First-principles data

Within r2SCAN+rVV10, one CO2 molecule in amorphous SiO2 (low density) (guest stationary in the most stable position of one cell, its centre 2.85 Å from the nearest atom of the empty glass, nearest guest–host pair C–O at 2.86 Å) (remark: the glass is a bond-switching model) is found to have a harmonic wavenumber of the guest with the glass held still (7th highest mode) of 80 cm-1, a harmonic wavenumber of the guest with the glass held still (8th highest mode) of 60 cm-1 and a harmonic wavenumber of the guest with the glass held still (9th highest mode) of 40 cm-1.